When the reaction Al-O + H2O → Al-OH + H-O of one molecule with one Al-O bond in non-crystalline LaAlO3 (at the bond with the most stable TS found) is calculated with r²SCAN on r²SCAN+rVV10 geometries (remark: barely checked against measurements; a learned potential made the glass; probably about 0.2 eV too low, to judge by coupled cluster on molecules; the search is unsure in glasses with a metal; the molecule may have easier ways to react; the attacked bond doesn't fully break; includes the molecule's move from another atom, where it may react more easily), the activation barrier (from the molecule's lowest state beside the bond) is 0.05 eV. We ran LC-ωPBE-D3(BJ)/SMD//B3LYP-D4 on solution-phase oxidation of the Ge-Ge linkage of GeH2(GeH3)-GeH3 (a molecular cluster representing germanium) by H2O2 together with F⁻ in water (3 additional explicit water molecules, 1 M preassociated etchant, single-step oxidation) (remark: this method missed its lab check; the change with temperature is unreliable; ωB97M-V's barriers for Ge and SiGe are far above those from measured etch rates) and found that its log10 of the Eyring rate per bond in s⁻¹ (80 °C, 1 mol/L of preassociated etchant) is -16.9. We ran PBEsol on rescaled r²SCAN geometries on a free-standing 1.48 nm thick (0001) film of VSi2 (P6222) (7 atomic layers, 300 K, current along [11-20]) (remark: not checked against measurements) and found that its ballistic conductance per width (Fermi level shifted by -0.2 eV) is 7.32 G₀/nm, its ballistic conductance per width (Fermi level shifted by -0.1 eV) is 7.00 G₀/nm, its ballistic conductance per width (Fermi level shifted by +0.1 eV) is 6.93 G₀/nm and its ballistic conductance per width (Fermi level shifted by +0.2 eV) is 6.59 G₀/nm. When an O atom (bonded to 1 In and 2 Ga; 3.05 Å from the defect) at interstitial H (charge -1; as a hydroxyl; nearest metals Ga at 2.6 Å, In at 2.7 Å, In at 2.9 Å, In at 2.9 Å and Ga at 2.9 Å) in amorphous In-Ga-O with In:Ga = 1:1 is calculated with HSE06 on r²SCAN geometries (remark: such values missed their lab check; a learned potential made the glass; metals trap two of the electrons, and in HSE06 such forms are almost never as stable as charge +1), the quadrupole coupling C_Q of ¹⁷O is 5.17 MHz. When RuCp2 adsorbed on bare Ta(110) (coverage 0.81 per nm², intact) is calculated with vdW-DF2 (remark: the same calculation in r2SCAN+rVV10 missed its lab check; partly dissociated, with a bond stretched by over 18%), the adsorption energy (negative if bound) is -2.21 eV. We ran PBEsol + harmonic transition-state theory on rescaled r²SCAN geometries and vibrations on interstitial N (N(i)) diffusion in Os (P63/mmc, no. 194) (slowest axis, ∥ (001) plane) (remark: the same calculation in r2SCAN missed its lab check on diffusivities; reaching this path from the most stable site may cost more) and found that its log10 of the diffusivity in m²/s (100 °C) is -27.7, its log10 of the diffusivity in m²/s (400 °C) is -18.1, its log10 of the diffusivity in m²/s (800 °C) is -13.6, its activation energy of diffusion (Arrhenius slope at 400 °C) is 1.60 eV and its log10 of the diffusion prefactor D0 in m²/s (400 °C) is -6.1. We ran HSE06-D3//r²SCAN+rVV10 on GaMe3 adsorbed on bare tetragonal SrTiO3(001), TiO2-ended (coverage 0.83 × 10¹⁴ cm⁻², molecular state) (remark: not checked against measurements; the real surface's reconstruction is left out) and found that its adsorption energy (negative if bound) is -1.71 eV. When the Li interstitial (Li(i)) in β-Ga2O3 (defect charge of +1) is calculated with HSE06 (partly with r²SCAN force constants) + T-matrix (remark: not checked against measurements; the defect's scattering is probably a little low; a charged defect's resonance can depend on the cell's size), the lowest resonant phonon-scattering frequency (sharp or broad, from the scattering phase shifts) is 2.7 THz.